First-principles data

| Formula | Symmetry | expt. | Method | Result |
|---|---|---|---|---|
| ThS$_{2}$ (thorium(IV) sulfide) | P$\bar{3}$m1 | ThS2 (Pnma): density 7.3 g/cm³ (pycnometry) | HSE06+D3 | calculated min. direct gap 3.73 eV; density 5.84 g/cm^3; decomposition energy ΔE$_{d}$ (compound minus competing phases) 281 meV atom⁻¹ |
| AlSiAs | Pmn2$_{1}$ | - | DFT-r2SCAN | calculated min. direct gap 1.17 eV |
| AuAlTe$_{2}$ | I$\bar{4}$2d | - | DFT-HSE06 | calculated min. direct gap 1.13 eV; bandgap calculated with spin–orbit coupling (SOC) 0.95 eV |
| Cs$_{2}$MgHgBr$_{6}$ | Fm$\bar{3}$m | - | DFT-HSE06 | calculated min. direct gap 1.79 eV |
| SbBr$_{3}$ (antimony(III) bromide) | Pnma | - | DFT-HSE06 | calculated min. direct gap 4.10 eV |
| ZnAlON | I41md | - | r²SCANh | calculated min. direct gap 3.25 eV; density 5.64 g/cm^3; decomposition energy ΔE$_{d}$ (compound minus competing phases) 215 meV atom⁻¹ |
| Zr$_{2}$Ta$_{2}$O$_{9}$ | Cmmm | - | DFT-HSE06 | calculated min. direct gap 4.46 eV; density 6.30 g/cm^3; decomposition energy ΔE$_{d}$ (compound minus competing phases) 10 meV atom⁻¹ |
| Ca$_{6}$CBi$_{2}$ | Fm$\bar{3}$m | - | DFT-HSE06 | calculated min. direct gap 1.17 eV |
| PtSnSe$_{4}$ | P2/c | - | HSE06+D3 | calculated min. direct gap 0.89 eV; density 7.75 g/cm^3; decomposition energy ΔE$_{d}$ (compound minus competing phases) -17 meV atom⁻¹ |
| NbFeRuAl | P4/nmm | - | DFT-HSE06 | calculated min. direct gap 0.66 eV |
| K$_{2}$BaS$_{2}$ | P$\bar{3}$m1 | - | DFT-HSE06 | calculated min. direct gap 3.76 eV; density 2.83 g/cm^3; decomposition energy ΔE$_{d}$ (compound minus competing phases) 52 meV atom⁻¹ |
| NaMgBSe$_{3}$ | Pnma | - | HSEsol | calculated min. direct gap 3.25 eV; bandgap calculated with spin–orbit coupling (SOC) 2.82 eV; density 3.37 g/cm^3; decomposition energy ΔE$_{d}$ (compound minus competing phases) 108 meV atom⁻¹ |